Calculated properties

zinc-blende BeTe(110)/cubic ZnS(110) stack by HSE → valence band lineup (BeTe measured from ZnS) 1.81 eV
trigonal CdAs2O6(10-11)/cubic ZnSe(110) stack by r2SCAN+rVV10 with HSE06 band edges → valence band lineup (CdAs2O6 measured from ZnSe) -2.59 eV, conduction band lineup (CdAs2O6 measured from ZnSe) -0.71 eV